Within MACE-MPA-0+D3(BJ) (machine-learned potential), a 2D sheet of Mo3S5Te (space group Cm) (2L) is found to have an energy of cleavage of 0.5 J/m².
A neutral Ca vacancy in Ca2Ni4InSi3 (space group P-4m2) (30-atom cell) was studied in AM05, where its electronic density of states near the Fermi level (within about 0.4 eV) equals 0.592 states/eV per atom.
The (110) surface of Zn3S2Se (space group Cmc21) (3.8 Å film) was studied in vdW-DF2 (remark: doubtful: it includes the strain energy of another functional's geometry), where its surface energy γ equals 0.3 J/m².
Within rev-vdW-DF2, Zr substituting for Sc (5-fold site) in Sc8Ru2Al (space group Cm) (1 in 24) is found to have an electronic density of states near the Fermi level (within about 0.4 eV) of 0.920 states/eV per atom.
Within PBEsol, the Hg3S2Te (010) surface (space group Cc) (13.0-Å-thick slab) is found to have an IP of 5.2 eV.
Within PET-MAD-S 1.6 (machine-learned potential), Al5PSb2As2 (space group Cm) is found to have an atomic volume of 25 Å³ per atom.
In4Rh2IrSr (space group C2/m) was studied in PET-OMat-S (machine-learned potential), where its atomic volume equals 22 Å³ per atom.
Within PBEsol, a neutral Te vacancy (site 1 of 4) in In4GaTe4Se (space group Imm2) (30-atom cell) is found to have an electronic density of states near the Fermi level (within about 0.4 eV) of 0.397 states/eV per atom.
The (11-20) surface of Hf2N2Se (space group P63/mmc) (3.6 Å film) was studied in HSE06, where its mean nearest-neighbor separation equals 2.152 Å, its distance between the top and bottom atomic planes of the slab equals 2.999 Å and its smallest interatomic separation equals 2.015 Å.
Ta-site Zr (Zr_Ta) in AuTa2 (space group Fmmm) (with 5.56% zirconium) was studied in optB88-vdW, where its electronic density of states near the Fermi level (within about 0.4 eV) equals 0.677 states/eV per atom.
Within PBEsol, TaNb2C2 (space group R-3m) is found to have an incompressibility of 266 GPa.
Ti4N3 (space group I4/mmm) was studied in HSE06, where its calculated energy band gap equals 0.0 eV.
Within PBEsol+D3(BJ), Au2CuBa4 (space group C2/m) (remark: doubtful: it includes the strain energy of another functional's geometry) is found to have a formation enthalpy of -0.3 eV per atom.
Within HSE12, a (010) slab of rhodium(III) oxide(II) (7.7-Å-thick slab) is found to have a conduction band minimum below the vacuum level of 5.1 eV.
the RhHf5Sb2 (100) surface (space group I4/mcm) (10.9-Å-thick slab) was studied in r2SCAN, where its mean nearest-neighbor separation equals 2.781 Å, its distance between the top and bottom atomic planes of the slab equals 9.424 Å and its smallest interatomic separation equals 2.614 Å.
the BiAu2Mg (110) surface (space group P4/mmm) (4.8-Å-thick slab) was studied in HSE12s, where its calculated energy band gap equals 0.0 eV.
The (001) surface of FeNi2 (space group Cmcm) (5.2 Å film) was studied in HISS (remark: doubtful: the cells may be in different spin or electronic states, so their differences needn't come from the stated change), where its electronic density of states near the Fermi level (within about 0.2 eV) equals 0.166 states/eV per atom, its electron spin polarization in an energy window around EF equals 45.02 % and its highest spin moment of any atom equals 3.494 μB.
Within LDA, a neutral P self-interstitial (P_i) in Al6PAsSb4 (space group P1) (supercell of 48 atoms) is found to have a calculated electronic gap between occupied and empty levels of 0.115 eV.
Within PBEsol, a (101)-cut slab of YMg5 (~13 Å slab cut parallel to {301} of the tetragonal parent structure, with Ag occupying the outermost Mg sites) is found to have a work function of 3.8 eV.
Within r2SCAN+SOC, the Sc2YSb3 (100) surface (space group I4/mmm) (8.4-Å-thick slab) is found to have an electronic density of states near the Fermi level (within about 0.2 eV) of 0.171 states/eV per atom.
Within PET-OMat-S (machine-learned potential), the Al5Ir4Ta (110) surface (space group P4/mmm) (8.3-Å-thick slab) is found to have a surface energy γ of 1.9 J/m².
Ta substituting for Al in Pt3Al (space group I4/mcm) (1 in 8) was studied in r2SCAN, where its substitution energy E_sub equals -0.4 eV.
Within LDA, CrNaSe2 (space group P-3m1) is found to have a calculated largest spacing between adjacent energy levels near the Fermi level of 0.585 eV and a calculated electronic gap between occupied and empty levels of 0.585 eV.
Within r2SCAN+D4, the SrHOI (11-20) surface (space group P63mc) (6.3-Å-thick slab) is found to have a surface energy γ of 0.4 J/m².